Computed values

The reaction AsH3 → AsH2* + H* on amorphous HfO2 surface bearing 6.7 OH groups per nm² (supercell area 1.19 nm², p_gas = 10 Pa) was studied in transition-state theory on HSE06-D3(BJ)//r2SCAN+rVV10 (remark: r2SCAN+rVV10 missed its lab check on sticking probabilities; one patch of a glass that a learned potential made; the product can fall back, so it assumes a further step that takes 1 s; with estimated vibrations), where its log10(r_net / s⁻¹) per site at 150 °C, competing reactions neglected equals -27.3, its log10(r_net / s⁻¹) per site at 250 °C, competing reactions neglected equals -24.4, its log10(r_net / s⁻¹) per site at 350 °C, competing reactions neglected equals -22.3 and its log10(r_net / s⁻¹) per site at 450 °C, competing reactions neglected equals -20.9.
Within transition-state theory on ωB97M-V//r2SCAN+rVV10, the reaction O-H* + HfCp2Me2 → O-Hf(C5H5)2Me* + CH4 (HfCp2Me2 = bis(cyclopentadienyl)dimethylhafnium) on methylated amorphous SiO2 (a model of SiOCH), with 2.8 Si-CH3 and 1.4 OH per nm² (1.45 nm² cell, gas at 10 Pa) (remark: r2SCAN+rVV10 missed its lab check on sticking probabilities; one patch of a glass that a learned potential made; the slab may have a lower form) is found to have a log10(r_net / s⁻¹) per site at 150 °C, competing reactions neglected of 0.8, a log10(r_net / s⁻¹) per site at 250 °C, competing reactions neglected of 0.1, a log10(r_net / s⁻¹) per site at 350 °C, competing reactions neglected of -0.4 and a log10(r_net / s⁻¹) per site at 450 °C, competing reactions neglected of -0.7.
Within transition-state theory on r2SCAN+rVV10, the reaction [C6H5S]* + MoO2Cl2 → Cl* + [C6H5S]MoO2Cl at a full inhibitor layer of benzenethiol (bound by PhSH + NH2* → C6H5S* + NH3; 3.4 per nm²) on a-Si3N4 with an areal density of 4.3 per nm² for NH2 and 4.3 per nm² for NH (supercell area 1.16 nm², p_gas = 10 Pa) (remark: not checked against measurements; its edge-sharing tetrahedra may be unusually reactive; one patch of a glass that a learned potential made; the slab has a lower form; with estimated vibrations) is found to have a log10(r_net / s⁻¹) per site at 250 °C, competing reactions neglected of -11.5, a log10(r_net / s⁻¹) per site at 400 °C, competing reactions neglected of -9.2 and a log10(r_net / s⁻¹) per site at 550 °C, competing reactions neglected of -7.7.
The reaction HfCl4 → HfCl3* + Cl* at a full inhibitor layer of acetylacetone (enol) (bound by Hacac → C5H7O2* + ½ H2; 2.5 per nm²) on bare Ru(0001) (1.57 nm² cell, gas at 10 Pa) was studied in transition-state theory on rev-vdW-DF2//r2SCAN+rVV10 (remark: not checked against measurements; the inhibitors move aside, over an unknown barrier; the product can fall back, so it assumes a further step that takes 1 s; with estimated vibrations), where its log10(r_net / s⁻¹) per site at 150 °C, competing reactions neglected equals -1.9, its log10(r_net / s⁻¹) per site at 250 °C, competing reactions neglected equals -4.1 and its log10(r_net / s⁻¹) per site at 350 °C, competing reactions neglected equals -5.5.
The reaction [C6H5N]H* + MoF6 → [C6H5N]MoF5* + HF at a full inhibitor layer of aniline (bound by aniline → C6H6N* + ½ H2; 4.5 per nm²) on bare TiN(100) (1.78 nm² cell, gas at 10 Pa) was studied in transition-state theory on r2SCAN+rVV10 (remark: not checked against measurements; from a constrained structure, not a true saddle; the adsorbed precursor is ionized, so this holds only at about one per cell; the top may be a constrained point on the way into the layer; with estimated vibrations), where its log10(r_net / s⁻¹) per site at 250 °C, competing reactions neglected equals -6.0, its log10(r_net / s⁻¹) per site at 400 °C, competing reactions neglected equals -4.5 and its log10(r_net / s⁻¹) per site at 550 °C, competing reactions neglected equals -3.5.
Within transition-state theory on optB88-vdW//r2SCAN+rVV10, the reaction Ru(chd)(CO)3 → Ru(chd)(CO)2* + CO* (Ru(chd)(CO)3 = tricarbonyl(1,3-cyclohexadiene)ruthenium) on clean Cu(111) (supercell area 0.88 nm², p_gas = 10 Pa) (remark: r2SCAN+rVV10 missed its lab check on sticking probabilities; a lower, reacted state exists; the product can fall back, so it assumes a further step that takes 1 s; with estimated vibrations) is found to have a log10(r_net / s⁻¹) per site at 150 °C, competing reactions neglected of 1.8, a log10(r_net / s⁻¹) per site at 250 °C, competing reactions neglected of -1.0, a log10(r_net / s⁻¹) per site at 350 °C, competing reactions neglected of -2.9 and a log10(r_net / s⁻¹) per site at 450 °C, competing reactions neglected of -4.2.
Within transition-state theory on optB88-vdW//r2SCAN+rVV10, the reaction Hf(NMe2)4 → C8H23HfN4* + H* (by C-H scission; Hf(NMe2)4 = tetrakis(dimethylamido)hafnium) at a full inhibitor layer of aniline (bound by aniline → C6H6N* + ½ H2; 2.0 per nm²), less one molecule per cell, on bare W(110) (1.48 nm² cell, gas at 10 Pa) (remark: not checked against measurements; an unconfirmed saddle; with estimated vibrations) is found to have a log10(r_net / s⁻¹) per site at 150 °C, competing reactions neglected of 4.1, a log10(r_net / s⁻¹) per site at 250 °C, competing reactions neglected of 4.1 and a log10(r_net / s⁻¹) per site at 350 °C, competing reactions neglected of 4.0.
The reaction O-H* + MoOF4 → O-MoOF3* + HF at a full inhibitor layer of bis(dimethylamino)dimethylsilane (bound by SiMe2(NMe2)2 + H* → SiC4H12N* + C2H7N; 1.8 per nm²) on amorphous Al2O3 surface bearing 7.2 OH groups per nm² (supercell area 1.11 nm², p_gas = 10 Pa) was studied in transition-state theory on rev-vdW-DF2//r2SCAN+rVV10 (remark: not checked against measurements; a higher saddle may lie on the way; one patch of a glass that a learned potential made; the slab has a lower form; with estimated vibrations), where its log10(r_net / s⁻¹) per site at 250 °C, competing reactions neglected equals 4.2, its log10(r_net / s⁻¹) per site at 400 °C, competing reactions neglected equals 4.1 and its log10(r_net / s⁻¹) per site at 550 °C, competing reactions neglected equals 3.7.